crystal & space group & case & method & result & observed \\
\hline
lead monoselenide & No. 11 & at 1.5 GPa & PBEsol & lattice constant a 5.950 Å; lattice constant b 4.104 Å; lattice constant c 10.01 Å; density 7.965 g/cm³; mean distance to the nearest neighbour 2.854 Å & PbSe (Fm-3m) at ambient pressure: density = 8.15 g/cm³ (300 K) \\
Sr$_{2}$La$_{2}$O$_{2}$S$_{3}$ & No. 12 & - & r2SCAN & lattice constant a 13.65 Å; lattice constant b 4.140 Å; lattice constant c 10.56 Å; density 4.233 g/cm³; mean distance to the nearest neighbour 2.483 Å; β of the conventional cell 130.2 ° & - \\
InGa4PSb4 & R3m & - & r2SCAN & lattice constant a 4.306 Å; lattice constant c 52.94 Å; density 5.344 g/cm³; mean distance to the nearest neighbour 2.615 Å & - \\
Mg$_{2}$Zn$_{3}$Al & No. 166 & -1.6% biaxial strain in the (0001) plane & r2SCAN & lattice constant a 5.125 Å; lattice constant c 13.00 Å; density 4.579 g/cm³; mean distance to the nearest neighbour 2.722 Å; shortest distance from Zn to its first shell of neighbours 2.562 Å; longest distance from Zn to its first shell of neighbours 2.623 Å & - \\